Computed values

At the r2SCAN meta-GGA level, Nb3BeC (Cmcm) shows a net magnetic moment μ of 0.0 μB per atom.